| compound | case | theory | remark | change in transition-state energy from the clean surface, with both energies relative to the gas [eV] |
|---|---|---|---|---|
| HCOOH* dissociation to CHOH* and O* on the Rh(111) surface with 1.9 preadsorbed EtCp ligands per nm² | 1.57 nm² cell | rev-vdW-DF2 | this method missed its lab check on clean surfaces' barriers; the clean surface's cell may differ in width | -0.07 |